Simulation summary

- B-Nb2O5 (space group C2/c), Sn on Nb's site: r²SCAN off-center displacement of Sn (charge state +1) 0.16 Å